Simulation summary

α-cristobalite SiO2(101) with 4.9 single silanols per nm², band of the antisymmetric deformation of CH3 bonded to Hf (2 modes per cell) at the reacting site after the step O-H* + HfCp2Me2 → O-Hf(C5H5)2Me* + CH4, 1.6 nm² cell; rev-vdW-DF2 (remark: not checked against measurements; the product may have lower forms); IR band intensity per simulation cell (electric field along the surface normal): 2.6 km/mol